Computed values

Formula, Symmetry, Case, Method, Remark, Result
monoclinic Al7BN8, "Cm, no. 8", "point defect Zn_{i}, alloy with ordered site occupancies", HSE06 hybrid DFT, a lower state may be missing; the guest may have taken a host atom's site; this method missed its lab check on levels, emission width at 300 K (hole capture at charge +1) 0.84 eV
gas-phase ion-pair formation e⁻ + BCl(OiPr) → B(OiPr)⁺ + Cl⁻ + e⁻, -, -, PBE0-D3(BJ)//ωB97X-D3(BJ), not checked against measurements, thermochemical threshold energy at 0 K 8.30 eV
amorphous HfO2 on single-layer MoS2, -, O atom (bonded to 3 Hf at 2.03 to 2.10 Å; 6.3 Å into the amorphous HfO2 from the interface) in a stack, HSE06 on HSE06+D3(BJ) geometries, one small model of the interface, intrinsic-atomic-orbital (IAO) charge of O (ground state) -0.76 e
reaction Rh(EtCp)(chd)* → Rh(cyclo[C(CHCH3)CHCHCHCH])(chd)* + H* on Rh(111) precovered with 10.2 H per nm², -, "1.57 nm² cell, chd: 1,3-cyclohexadiene", optB88-vdW//rev-vdW-DF2, the same calculation in rev-vdW-DF2 missed its lab check on clean surfaces' barriers; any barrier to entering the layer is left out, energy of the transition state relative to the gas-phase reactant -0.87 eV
amorphous HfO2 with 6.7 OH per nm², -, "reaction OH* + aniline → NHPh* + H2O, 1.19 nm² cell", ωB97M-V//r²SCAN+rVV10, not checked against measurements; one patch of a glass that a learned potential made, reaction energy (from the separated reactants to the adsorbed products) -0.35 eV; reaction energy (from the separated reactants to the separated products) 0.25 eV; desorption energy of the gaseous product 0.60 eV
"amorphous multicomponent oxide with In, Ga and Zn cations in a mole ratio of 1:3:6", -, nearest metal to an H on metal at an O vacancy holding one H (charge +1), r2SCAN meta-GGA, such values missed their lab check; a learned potential made the glass; some sites include a lasting rearrangement of the glass, size of the quadrupole coupling C_Q of ⁷¹Ga (mean over 8 sites where that is Ga) 17.1 MHz; size of the quadrupole coupling C_Q of ⁷¹Ga (lowest of 8 sites where that is Ga) 7.7 MHz; size of the quadrupole coupling C_Q of ⁷¹Ga (highest of 8 sites where that is Ga) 28.3 MHz; scatter (1σ) of the size of the quadrupole coupling C_Q of ⁷¹Ga (over 8 sites where that is Ga) 8.1 MHz
monoclinic CuAl, "C2/m, no. 12", "Al lattice sites left vacant at random, 12.0 defects per 100 lattice sites, i.e. 24% of the Al sublattice", DFT (PBEsol), "the lattice partly rebuilt itself on relaxing; a cell changed shape, which a film might not allow; not fully relaxed", density of states at the Fermi level 0.27 states/(eV atom)
the gas-phase dissociative ionization e⁻ + SeMe(SH) → SeMe⁺ + SH + 2 e⁻, -, -, B2GP-PLYP-D3(BJ)//ωB97X-D3(BJ), not checked against measurements, thermochemical threshold energy at 0 K 11.15 eV
unsupported (10-10) nanosheet of 6 cation layers taken from the wurtzite polymorph of AlN (P6_3mc), -, "double-sided adsorption, 1 NH3 per side per (2×1) cell of 31 Å²", r²SCAN+rVV10, not checked against measurements, mean bond length of NH2 bound to 2 cations (at the surface) 2.06 Å; mean Bader charge of NH2 bound to 2 cations (at the surface) -0.82 e
decomposition of surface-bound Mo(C2H5)Br3 to surface-bound Mo(C2H4)Br3 and hydrogen adatom on Mo(110), -, -, harmonic transition-state theory on r²SCAN+rVV10//rev-vdW-DF2, the same calculation in rev-vdW-DF2 missed its lab check on barriers, "log10 of the forward rate constant in s⁻¹ (200 °C) 7.4; log10 of the forward rate constant in s⁻¹ (300 °C) 8.4; log10 of the forward rate constant in s⁻¹ (400 °C) 9.1; log10 of the backward rate constant in s⁻¹ (300 °C, per site at unit coverages) -0.2"
dissociative ionization of gas-phase FeOCl by electron impact to give FeO⁺ + Cl + 2e⁻, -, -, CCSD(T)//ωB97X-D3(BJ), not checked against measurements; some of this molecule's thresholds have a large triples correction; a ground state's spin is unsure, thermochemical threshold energy at 0 K 12.65 eV
the gas-phase dissociative electron attachment e⁻ + ZrCl2(OtBu) → ZrCl(OtBu)⁻ + Cl, -, -, PBE0-D3(BJ)//ωB97X-D3(BJ), not checked against measurements, thermochemical threshold energy at 0 K 4.46 eV
a regular Si-Si bond near the interface of SiO2 on Si(001) (model 2), -, "1.9 Å into the Si from interface 1, total charge 0, reaction: Si-Si + H2 → Si-H + H-Si", HSE06 hybrid DFT, one path at one site in one model; not checked against measurements, energy of the initial state relative to the neutral site alone and H2 in the gas 0.16 eV; energy of the transition state relative to the neutral site alone and H2 in the gas 2.04 eV; energy of the final state relative to the neutral site alone and H2 in the gas 0.03 eV
bare Cu2O(111), -, "Cl atom (bonded to Cu of the surface) of reacted HCl (split into Cl (on Cu) and H (on O)), coverage 0.81 per nm²", HSE06 ΔSCF on r²SCAN+rVV10 geometries, "its lab check passed, but had no case like this; another termination may be more stable; the surface is metastable, as it has a lower form; includes a rearrangement of the slab; other products may be lower", "core-level Cl 2p3/2 binding energy (from the vacuum level of the adsorbate-free surface, calibrated to one measured line) 202.99 eV"
ScCp3 adsorbed on Sc/Si-terminated ScSi(010) (axes c < a < b), -, -, r²SCAN+rVV10//rev-vdW-DF2, the same calculation in rev-vdW-DF2 missed its lab check, "adsorption energy (negative if bound) -1.60 eV; formation energy (against Sc(s), CH4(g) and H2(g)) 15.03 eV"
Si2N2O on Si(001), -, Si atom (bonded to 3 N at 1.63 to 1.85 Å and 1 O at 1.69 Å; 1.6 Å from the defect's centre; 4.0 Å into the amorphous Si2N2O from the interface) at an N dangling bond (backed by two Si) (charge -1; 4.5 Å into the amorphous Si2N2O from the interface) in a stack, PBEsol ΔSCF on HSE06 geometries, atoms' shifts narrowly missed their lab check; one small model of the interface; the frozen core made Si's shifts 12% too large in test molecules, core-level Si 2p binding-energy shift (relative to the same atom without the defect) -1.44 eV; initial-state part of the Si 2p shift (relative to the same atom without the defect) -1.37 eV; final-state (screening) part of the Si 2p shift (relative to the same atom without the defect) -0.07 eV
reaction ScCp2Cl(g) + 4 Al(C2H5)3(g) → Al3Sc(s) + AlCl(g) + 2 CpH(g) + 12 C2H4(g) + 5 H2(g), -, -, RPBE//rev-vdW-DF2, "this method missed its lab check, putting depositions too far uphill", electronic reaction energy 11.70 eV; reaction free energy with each gas at 1 bar (200 °C) 0.73 eV; reaction free energy with each gas at 1 bar (300 °C) -1.22 eV; reaction free energy with each gas at 1 bar (400 °C) -3.14 eV
InGaZnO4 in the amorphous state, -, "O atom (bonded to 2 In and 1 Zn; 2.64 Å from the defect) at interstitial H (charge +1; as a hydroxyl; nearest metals Zn at 2.2 Å, Ga at 2.4 Å, In at 2.7 Å, Ga at 2.8 Å and In at 2.9 Å)", LAK on r²SCAN geometries, such values missed their lab check; a learned potential made the glass, quadrupole coupling C_Q of ¹⁷O 3.82 MHz
the gas-phase dissociation GaFI → GaI + F, -, -, CCSD(T)//ωB97X-D3(BJ), not checked against measurements, bond dissociation energy at 0 K 3.27 eV
zinc-blende SiGe, F-43m, "interstitial vanadium (V, which isn't a vacancy), an ordered alloy, net spin 3 μB at charge +2 and 4 μB at charge +1", DD-r²SCAN, -, transition level above valence band (+2/+1) 0.41 eV; transition level below conduction band (+2/+1) 0.69 eV
alpha-Al2O3, R-3c, "Cl on O's site next to Cl on O's site, charge 0", r2SCAN meta-GGA, such values missed their lab check, initial-state O 1s binding-energy shift from the perfect crystal (one atom 4.1 Å from the defect's centre) -0.80 eV; initial-state O 1s binding-energy shift from the perfect crystal (one atom 5.0 Å from the defect's centre) 0.37 eV
oxygen vacancy in amorphous In–Ga–Zn–O (In:Ga:Zn = 2:3:1), -, "174-atom supercell, sample 1", r2SCAN meta-GGA, a learned potential made the glass; not checked against measurements, "mean energy over all O sites, relative to the most stable form found (charge +2, each only locally relaxed) 2.03 eV; standard deviation of the energy over all O sites (charge +2, each only locally relaxed) 0.85 eV"
4-layer stack of InSe in AbbA BccB AbbA BaaB stacking, -, "stacking written from the bottom layer up, anion sites capitalized", HSE06 on r²SCAN+rVV10 geometries, not checked against measurements, valence band maximum relative to the vacuum above (at 0.11 of the way from Γ to K) -5.936 eV; share of the valence band maximum on layer 1 from the bottom 15 %; share of the valence band maximum on layer 2 from the bottom 36 %; share of the valence band maximum on layer 3 from the bottom 35 %; share of the valence band maximum on layer 4 from the bottom 14 %; conduction band minimum relative to the vacuum above (at Γ) -4.424 eV
wurtzite AlN with B on 8.33% of the cation sites, -, "(0001) film at -1% biaxial strain, one quasi-random Al44B4N48 cell", DFT-LDA, not checked against measurements, static permittivity perpendicular to c (at fixed strain) 8.18; static permittivity along c (at fixed strain) 9.72